Calculations on a Pbcn ZrO$_2$ (001) slab in vacuum (6 cation layers) (indexed on a 5.0 × 5.6 × 5.2 Å cell, with 1 H2O taken up on each face per 28 Å² cell) with r²SCAN on r²SCAN+rVV10 geometries (remark: not checked against measurements) yield a bulk energy of the parent phase with respect to monoclinic P21/c bulk of 125.9 meV per cation.

With HSE06 on r²SCAN+rVV10 geometries, we obtain for an unsupported (101) thin film of polar orthorhombic HfO$_2$ (space group Pmn21) with a thickness of 6 metal-atom layers (indexed on a 3.4 × 5.1 × 3.8 Å cell, 1×2 cell, with 1 × (O²⁻ added on the positive face and O²⁻ taken off on the negative face) per 52 Å² cell) (remark: not checked against measurements) a bulk energy of the parent phase with respect to monoclinic P21/c bulk of 135.6 meV per cation.

With r²SCAN+rVV10, we obtain for an unsupported 4-cation-layer Hf$_{0.5}$Zr$_{0.5}$O$_2$ (100) slab cleaved from the tetragonal P42/nmc phase (indexed on a 3.6 × 3.6 × 5.2 Å cell, Hf and Zr in alternate planes, bare) (remark: not checked against measurements) a bulk energy of the parent phase with respect to monoclinic P21/c bulk of 94.5 meV per cation.